## α-phase Ga2O3 (space group R-3c) with 3.12% of the Ga atoms replaced by Ce (1.3×10²¹ cm⁻³), regularly spaced neutral dopants, constrained to the pristine r2SCAN cell, no SO coupling
TASK on r2SCAN geometries results
remark: not checked against measurements; dopant states pin the Fermi level, so the carrier count is an estimate
mean energy of the minority-spin Ce f level in the conduction band (above the valence band edge): 6.91 eV
bottom of the minority-spin Ce f level in the conduction band (above the valence band edge): 6.65 eV
top of the minority-spin Ce f level in the conduction band (above the valence band edge): 7.43 eV
filling of the minority-spin Ce f level in the conduction band: 0.0 %
share on Ce of the minority-spin Ce f level in the conduction band: 88 %